{"formula": "In2Sc2O", "sg": "R-3m", "xc": "rVV10", "density of states N(E) averaged over approximately E_F ± 0.2 eV [states/eV per atom]": 0.444}
{"formula": "ZnHgTe2", "sg": "P-4m2", "case": "under biaxial strain of +3% in the (001) plane, other dimensions fixed", "xc": "GW (G₀W₀@r²SCAN)", "computed direct band gap [eV]": 0.592}
{"formula": "CaAs2", "sg": "C2/m", "xc": "GGA-PBEsol", "cell volume per atom [Å³ per atom]": 23}
{"formula": "AuCuBa2O4", "sg": "P4/mmm", "case": "-1% biaxial strain parallel to (100)", "xc": "GGA-PBEsol", "lowest optical-branch frequency at the BZ center (negative for an imaginary mode) [1/cm]": 70.90}